Simulation summary

[r²SCAN molecular dynamics] initially bare Cu(111), after adding 9.1 Cl per nm², one impact of a neutral 25 eV Ar atom, incident along the normal, on a line that passes 0.30 Å from Cu 0.5 Å below the top and 1.30 Å from Cu 2.5 Å below the top, slab at 0 K, depths below the host's highest atom, negative above it (remark: one trajectory, not a mean): kinetic energy of the slab (at 165.8 fs) = 6.19 eV